First-principles data

Compound  Symmetry  Case  Method  Remark  Fermi-contact hyperfine coupling a for silicon-29 [MHz]  Anisotropic HF interaction constant b for ²⁹Si (defined by A∥ = a + 2b) [MHz]
quartz (SiO₂)  No. 154  substitutional niobium impurity at the silicon site (Nb_Si), charge -1, spin 1, about C2 symmetry, nucleus: Si with 4 O at 1.58 to 1.63 Å, 3.2 Å from the atom with the most spin, mean of 2 alike  PBEsol on HSE06 geometries  the isotropic part lacks core polarization  -10.3  -0.74
diamond cubic Si  -  rhodium substitutional (Rh_Si), charge 0, spin 1/2, about C3v symmetry, nucleus: Si with 4 Si at 2.35 to 2.36 Å, 7.79 Å from the atom with the most spin, mean of 3 alike  r2SCAN on HSE06 geometries  sensitive to the k-mesh; the isotropic part lacks core polarization  -14.5  -1.87